First-principles data

α-cristobalite SiO2(101) with 4.9 Q³ silanols/nm², O atom (in C4H12NO3Si; bonded to 2 O) of the adsorbed product of the step O-SiMe2(NMe2)* + O3 → O-SiMe(NMe2)(OOOMe)* (earlier: SiMe2(NMe2)2 binds at O-H and loses NMe2 as HNMe2), coverage 0.61 per nm² / r2SCAN ΔSCF on r2SCAN+rVV10 geometries (remark: not checked against measurements; the product may have lower forms; less sure, as electrons probably drifted into a level that the hole pulls down) / ΔEB(O 1s) vs. gaseous O3 (O bonded to 2 O) -7.31 eV / O 1s CLS, final-state (screening) term, relative to O bonded to 2 O in gaseous O3 -2.48 eV
Br/Si(111) at a coverage of one Br on every top-layer Si atom, etch step (*Si)3SiBr + HF(g) → (*Si)2SiBrF + *SiH (HF breaking the Si-Si back bond), 1.15 nm² cell / HSE06-D3(BJ)//r2SCAN+rVV10 (remark: its k-points omit Γ, so the gap may be too wide) / theoretical HOMO–LUMO gap of the thin slab before the step, including surface states 1.71 eV / HOMO level of the slab before the etch step (E_vac = 0) -6.01 eV / lowest unoccupied orbital energy of the initial slab on the absolute vacuum scale -4.29 eV